Task: estimate the PBEsol result for a (10-11) slab of CaMg2P2O8 in P-3 (3.8 Å thick).
Answer: specific surface energy 0.50 J m-2

Task: estimate the PBEsol result for Au substituting for Cu in Bi2CuO4 in I4/mmm (1 in 5).
Answer: energy of substitution 1.05 eV

Task: estimate the PET-OMat-S+D3(BJ) (machine-learned potential) result for a sheet of zirconium disulfide in R-3m (2-layer).
Answer: cleavage energy 0.43 J m-2

Task: estimate the optB88-vdW result for Ba2Zn3Ga4Sn in P-4m2.
Answer: electronic density of states near the Fermi level (within about 0.4 eV) 0.361 states/eV per atom

Task: estimate the PBEsol result for a neutral Zn-on-Bi antisite in Sc6ZnBi2 in P-62m (27-atom cell).
Answer: electronic density of states near the Fermi level (within about 0.4 eV) 1.407 states/eV per atom

Q: What does r²SCAN give for a Zn_Ga center (site 3 of 3) in Ga5Al2As7 in Imm2 (substitution level 1/10)?
A: The lattice constant a is 4.000 Å, the unit-cell parameter b is 28.12 Å, the cell length c is 5.661 Å, the ⟨d⟩ from the doped site to its 4 NNs is 2.445 Å and the relative change in volume per atom is -0.190 %.

Q: What does PET-OMAD-S (machine-learned potential) give for the (010) surface of Nb3WMo6 in P21/m (8.9 Å film)?
A: The specific surface energy is 2.88 J m-2.

Q: What does PBEsol give for the (100) surface of Zr2ZnN in Cmcm (6.5 Å film) (remark: doubtful: the cells may differ in a second way, such as a distortion that only some of them made, so their differences needn't come from the stated change)?
A: The specific surface energy is 2.20 J m-2.